Calculations on tungsten at an interstitial site (W_{i}) in boron carbide (space group Cm) with DD-RSH-CAM (remark: a lower state may be missing; this method missed its lab check) yield a max. stable charge state q of 2 e.
With PBE0-D3(BJ) on r2SCAN+rVV10 geometries, we obtain for the reaction Si-Si + NH3 → Si-NH2 + H-Si of one molecule with one Si-Si bond in a-Si:H supercell of composition H12Si108 (hydrogen atomic fraction 10%) (at one 2.48 Å bond picked for a low transition state, with the attacked Si bonded to 1 H and 3 Si, and the leaving Si to 4 Si at angles of 101°, 118° and 126° to the bond) (remark: barely checked against measurements; a learned potential made the glass; other bonds change too; probably about 0.2 eV too low, to judge by coupled cluster on molecules; the highest of 2 saddles; includes the molecule's move from another atom, where it may react more easily) an activation energy Ea from the lowest-energy pre-reaction state at the bond of 1.58 eV.
With r2SCAN+rVV10, we obtain for tBuNH2 adsorbed on amorphous SiO2 with 4.1 OH per nm² (coverage 0.69 per nm², intact) (remark: one small patch, and a learned potential made the glass; the surface is metastable, as it has a lower form; at best metastable, as a reacted form is lower in r2SCAN+rVV10) a net charge of the adsorbed species by Bader partitioning of 0.14 e and an adsorption-induced vacuum level shift of -0.07 eV.
Calculations on stage-1 LiC6 (single-crystalline, specularity parameter p = 0, average over crystal orientations) with PBEsol + a Boltzmann size-effect model (remark: not checked against measurements; its bulk resistivity comes from a calculation that missed its lab check) yield a film resistivity ρ at t = 5 nm, T = 295 K of 26.1 μΩ·cm, a film resistivity ρ at t = 10 nm, T = 295 K of 17.4 μΩ·cm, a film resistivity ρ at t = 20 nm, T = 295 K of 12.4 μΩ·cm and a film resistivity ρ at t = 50 nm, T = 295 K of 9.01 μΩ·cm.
Calculations on the fragmentation CH3CH(a) → CH3(a) + CH(a) on (10-11)-oriented ε-TaN with nitrogen termination with harmonic transition-state theory on RPBE//rev-vdW-DF2 yield a log10 of the forward rate coefficient in s⁻¹ at 200 °C of 7.3, a log10 of the forward rate coefficient in s⁻¹ at 300 °C of 8.3, a log10 of the forward rate coefficient in s⁻¹ at 400 °C of 9.1 and a lg(k_rev/s⁻¹) at 300 °C, site-normalised, unit coverages of 0.5.
Calculations on the reaction Ta(Cp)* → Ta(cyclo[CCHCHCHCH])* + H* on Si-terminated TaSi2(10-12) with RPBE//rev-vdW-DF2 yield an activation energy (Ea) relative to the adsorbed reactant state of 1.92 eV.
With rev-vdW-DF2, we obtain for N2H4* on the Mo/N-terminated β-Mo2N(001) surface a minimum adsorbate–surface N–Mo distance of 2.28 angstrom, a maximum N-H bond length within the adsorbate of 1.04 angstrom and an adsorbate N–N bond length of 1.47 angstrom.
With optB88-vdW//rev-vdW-DF2, we obtain for Al(CH3)2Cl adsorbed on Al-terminated Al3Ti(110) (remark: the same calculation in rev-vdW-DF2 missed its lab check; an adsorbate has partly split; some starts fell apart, so it may be short-lived) an E_ads (negative if bound) of -1.03 eV and an energy of formation from Al(s), CH4(g), HCl(g) and H2(g) of -1.10 eV.